- ordered Mg0.25Cd0.5Hg0.25Te (#82): HSE06 V/N 34.9 Å3/atom
- YRu2CP (#15): HSE12s D(E) averaged from about 0.4 eV below to about 0.4 eV above EF 0.272 states/eV per atom
- (110)-oriented TiPdNiSn surface (#216), t_film = 4.4 Å: WC D(E) averaged from about 0.2 eV below to about 0.2 eV above EF 0.965 states/eV per atom
- HfRe3S4Te4 (#160), neutral Te on the Re site (Te_Re), 24-atom supercell: PBEsol D(E) averaged from about 0.4 eV below to about 0.4 eV above EF 0.472 states/eV per atom